First-principles data

According to r2SCAN with semicore states, an O atom (bonded to 3 Ga at 1.83 to 1.84 Å) in melt-quenched amorphous InGaZnO₄ (quench rate 3 K/ps) (defect-free, quenched sample 4) (remark: such values missed their lab check; a learned potential made the glass) has a ¹⁷O quadrupolar coupling constant C_Q of 5.18 MHz.